With LAK on r²SCAN geometries, we obtain for a Zn atom (bonded to 4 O; 3.44 Å from the defect) at an O vacancy (charge +2; the missing O was bonded to 2 Ga and 1 Zn; nearest metals Ga at 2.1 Å, Zn at 2.2 Å, Ga at 2.6 Å, Zn at 3.0 Å and In at 3.2 Å) in amorphous InGaZnO₄ (a-InGaZnO₄) (remark: such values missed their lab check; a learned potential made the glass; the sign means little, as η is near 1) a zinc-67 quadrupolar coupling C_Q of 16.4 MHz.

With r²SCAN, we obtain for a Zn atom (bonded to 4 O; 3.02 Å from the defect) at interstitial H (charge -1; as H on metal; nearest metals Zn at 1.6 Å, Zn at 1.7 Å, Zn at 2.7 Å, Zn at 3.0 Å and Zn at 3.0 Å) in amorphous In-Ga-Zn oxide (In:Ga:Zn = 1:3:6) (remark: such values missed their lab check; a learned potential made the glass; usually not the lowest form at this charge; the sign means little, as η is near 1) a zinc-67 quadrupolar coupling C_Q of -26.8 MHz and a η (EFG) of 0.94.

Calculations on a Zn atom (bonded to 4 O at 1.97 to 2.06 Å) in amorphous InGaZnO_x (In/Ga/Zn molar ratio 10/1/1) (defect-free, melt-quenched sample 2) with LAK on r²SCAN geometries (remark: such values missed their lab check; a learned potential made the glass) yield a zinc-67 quadrupolar coupling C_Q of -5.8 MHz.

Calculations on a Zn atom (bonded to 4 O at 1.91 to 2.14 Å) in amorphous InGaZnO_x (In/Ga/Zn molar ratio 5/1/6) (defect-free, melt-quenched sample 4) with r²SCAN (remark: such values missed their lab check; a learned potential made the glass) yield a zinc-67 quadrupolar coupling C_Q of 27.9 MHz and a η (EFG) of 0.67.